First-principles data

According to r2SCAN, a substitutional S impurity at the O site adjacent to a substitutional Zr impurity at the Si site in alpha-quartz silicon(IV) oxide (charge +3, C1 symmetry, atom: the defect's S, with 1 O and 1 Si as neighbours) has a bond angle θ(O-S-Si) of 119 degrees.